Simulation summary

Task: estimate the rev-vdW-DF2 with spin-orbit coupling result for a bilayer of GaSe-type In2SeTe (Te-In-In-Se from the bottom) on GaSe-type In2SeTe (Se-In-In-Te from the bottom) in AbbA BccB stacking (sites lettered from the bottom, anions in capitals) (remark: not checked against measurements).
Answer: mean electrostatic potential at the upper layer's atoms minus the lower's -38.5 mV